Calculated properties

Mo(NH2)(CO)4* → Mo(NH)(CO)4* + H* on the Mo/N-terminated β-Mo2N(001) surface
functional: harmonic transition-state theory on optB88-vdW//rev-vdW-DF2
remark: the same calculation in rev-vdW-DF2 missed its lab check on barriers; only an estimate, as no saddle converged
log10(kf/s⁻¹) at 200 °C: 3.8
log10(kf/s⁻¹) at 300 °C: 5.7
log10(kf/s⁻¹) at 400 °C: 7.0
log10 of the reverse rate constant in s⁻¹ at 300 °C, per site at unit coverages: 3.9

the gas-phase reaction BCl2Br → BClBr + Cl
functional: r2SCAN-D4//PBE0-D3(BJ)
remark: not checked against measurements
bond dissociation enthalpy at 298 K: 478.4 kJ/mol

clean RuAl(110), surface Ru atom (bonded to 6 Al and 4 Ru, and to C and Ga of the adsorbate; 0.2 Å above the adsorbate-free surface's top heavy atom) beside reacted GaMe3 (split into CH3Ga (on Ru), CH3 (on Ru) and CH3 (on Al and Ru)), areal coverage of 1.00 per square nanometer
functional: r2SCAN+rVV10
remark: other products may be lower
minimum Ru–Al bond length: 2.56 angstrom
longest Ru–Al bond: 2.76 angstrom
shortest Ru-Ru bond distance: 2.82 angstrom
longest Ru–Ru bond length: 3.15 angstrom
ruthenium–carbon bond distance to the adsorbate: 2.21 angstrom
ruthenium–gallium bond distance to the adsorbate: 2.47 angstrom

MoI4 on Si-terminated tetragonal MoSi2(112)
functional: detailed balance with unit sticking on r2SCAN+rVV10//rev-vdW-DF2
remark: the same calculation in rev-vdW-DF2 missed its lab check on binding energies; some starts fell apart, so it may be short-lived
log10(k_des/s⁻¹) at 200 °C: -18.0
log10(k_des/s⁻¹) at 300 °C: -11.7
log10(k_des/s⁻¹) at 400 °C: -7.3

c-Si, Mn_Si defect, charge -2, spin 5/2, about Td symmetry, nucleus: Mn with 4 Si at 2.43 to 2.44 Å, part of the defect and with the most spin
functional: PBEsol on HSE06 geometries
∫(ρ↑ − ρ↓) dV over the atom's Voronoi cell: 3.789 electrons

splitting of Ge(SiH3)(OH)2-SiH3 (model cluster for SiGe) at its Ge–Si bond by aqueous HF with two etchant molecules taking part, 1 M pre-complexed etchant, +3 explicit H2O, direct reaction, no adduct formed
functional: ωB97M-V/C-PCM//B3LYP-D4
remark: this method missed its lab check; ωB97M-V's barriers for Ge and SiGe are far above those from measured etch rates
Gibbs free energy of activation ΔG‡ at 25 °C for the greatest climb from the reactants or any previously reached minimum: 162.3 kJ/mol
common logarithm of the transition-state theory (TST) rate per bond per second with 1 molar pre-associated etchant at 25 °C: -15.6

a-In–Ga–Zn–O with cation ratio In:Ga:Zn = 4:1:1, O atom (bonded to 2 In, 1 Ga and 1 Zn; 3.59 Å from the defect) at interstitial H (charge +1; as a hydroxyl; nearest metals Ga at 2.4 Å, In at 2.6 Å, In at 2.6 Å, In at 2.9 Å and Ga at 3.2 Å)
functional: r2SCAN
remark: not checked against measurements; a learned potential made the glass; without the cell's charged background, about 0.2 eV higher per unit of positive charge; with the core hole its sign may differ
initial-state O 1s core-level shift (CLS) from the mean O binding energy in the defect-free film: 0.13 eV
initial-state O 1s core-level binding energy shift relative to the same atom in the defect-free structure: 0.20 eV

reaction SiF* + H* → HF* + Si* on Ir(211)
functional: r2SCAN+rVV10//rev-vdW-DF2
remark: not checked against measurements
reaction energy at infinite separation of the adsorbed species: 2.34 eV

OH-terminated amorphous HfO2 (6.7 OH nm⁻²), surface Hf atom (bonded to 7 O; 2.6 Å below the adsorbate-free surface's top heavy atom) beside intact adsorbed Hf(NMe2)4, areal coverage of 0.84 per square nanometer
functional: HSE06 ΔSCF on r2SCAN+rVV10 geometries
remark: its lab check passed, but had no case like this; one small patch, and a learned potential made the glass; its calibration, in a metal, may not carry over; at best metastable, as a reacted form is lower; a bond of the surface opens; less sure for a transition metal in a compound
Hf 4f7/2 XPS binding energy referred to the vacuum level of the surface before adsorption and calibrated to a single measured peak: 21.13 eV

a free-standing (111) film of 5 cation layers cut from polar orthorhombic (Pca21) Hf0.5Zr0.5O2, polar axis c, Hf and Zr in alternate planes, with 1 HF taken up on each face per 45 Å² cell
functional: LDA on r2SCAN+rVV10 geometries
remark: not checked against measurements; includes the effect of the field from its faces' net charge
surface excess energy per unit area relative to the parent crystal and gaseous HF at 0 K, averaged over both sides: 0.724 J/m2
energy with respect to the bulk monoclinic (P21/c) phase and isolated HF at 0 K: 248.4 meV per cation
average adsorption energy E_ads per HF molecule, referenced to the clean slab (negative if favourable): -2.454 eV

Al3Sc [Pm-3m], interstitial O, most stable site, O next to 3 Al and 1 Sc
functional: r2SCAN
QTAIM atomic charge q(O): -1.81 e
O Bader volume: 12.3 Å^3

amorphous In2O3 containing an O_i defect, site hosting a peroxo group at defect charge 0, one O bound to two In (2.13, 2.32 Å) and the other to three In (2.18, 2.20, 2.47 Å)
functional: HSE06
remark: a learned potential made the glass; not checked against measurements, and a related check on crystals missed; a single hole may be bound too weakly; one site in one model
transition level ε(0/1-) measured down from the CBM: 1.09 eV
transition level ε(1-/2-) measured down from the CBM: 0.84 eV
acceptor ionization energy (0/1-): 0.83 eV
transition level ε(1-/2-) measured from the VBM: 1.09 eV